[r2SCAN] Zr₂Fe₃Sn [P6₃/mmc]: g(EF) = 0.50 per eV per atom
[r2SCAN] Ni₄Rh₃Zn [I4/mmm]: g(EF) = 0.83 per eV per atom
[r2SCAN] LaScAu [P4/nmm]: g(EF) = 0.88 per eV per atom
[r2SCAN] Zr₃Cu₃Al₂ [P6₃/mcm]: g(EF) = 0.72 per eV per atom
[r2SCAN] Ba₃Al₂Ge₃ [Cmcm]: g(EF) = 0.18 per eV per atom
[r2SCAN] Sr₃Ni₄Si₄ [Immm]: g(EF) = 0.54 per eV per atom
[r2SCAN] SrAgAu₄ [F4̄3m]: g(EF) = 0.32 per eV per atom
[r2SCAN] MnAu₄Zn₅ [P4/mmm]: g(EF) = 0.23 per eV per atom
[r2SCAN] Ti₅Si₄ [P4₁2₁2]: g(EF) = 0.60 per eV per atom
[r2SCAN] TiNiB₃ [Cmcm]: g(EF) = 0.32 per eV per atom
[r2SCAN] La3Rh7Ge2 [R-3m]: g(EF) = 0.84 per eV per atom
[r2SCAN] LaScS₂ [R3m]: g(EF) = 0.28 per eV per atom
[r2SCAN] MnCoPtZn [F4̄3m]: g(EF) = 0.31 per eV per atom
[r2SCAN] Sc₃IrGa₅ [P6̄2m]: g(EF) = 0.29 per eV per atom
[r2SCAN+rVV10] K4TlNp3Se8 [R-3m]: g(EF) = 0.29 per eV per atom
[r2SCAN] IrPtZn4Ge2 [P-6m2]: g(EF) = 0.17 per eV per atom
[r2SCAN] La₅NiIn₂ [Pbam]: g(EF) = 1.01 per eV per atom
[r2SCAN] Hf₂NbB₂ [P4/mbm]: g(EF) = 0.73 per eV per atom
[r2SCAN] MnZr₅N₆ [C2/m]: g(EF) = 0.29 per eV per atom
[r2SCAN] Ba₂Ag₅Au₃ [Ibam]: g(EF) = 0.26 per eV per atom
[r2SCAN+rVV10] Ag₂MnAlTe₄ [I4̄]: g(EF) = 0.39 per eV per atom
[r2SCAN+rVV10] Sr₂GeAsP [P2₁/m]: g(EF) = 0.28 per eV per atom
[r2SCAN] As₃P [Pmm2]: g(EF) = 0.063 per eV per atom
[r2SCAN] La₂Ag₃Al [Cm]: g(EF) = 0.64 per eV per atom